Simulation summary

a-InGaZnO4 obtained at a quenching rate of 3 K ps⁻¹, In atom (with a share of the trapped electrons; neighbours O at 2.06, 2.21, 2.41 and 2.42 Å; nearest metal In at 2.85 Å; 2.13 Å from the defect) at an O vacancy holding one H (charge -1; as H on metal; the missing O was bonded to 2 In, 1 Ga and 1 Zn; nearest metals In at 1.3 Å, In at 2.1 Å, Ga at 2.3 Å, Zn at 2.7 Å and Ga at 3.4 Å) by LAK on r2SCAN geometries (remark: such values missed their lab check, which had only other elements; a learned potential made the glass; metals trap two of the electrons, and in HSE06 such forms are almost never as stable as charge +1; the sign means little, as η is near 1) => ¹¹⁵In quadrupolar coupling constant C_Q -366 MHz, EFG asymmetry parameter η 0.95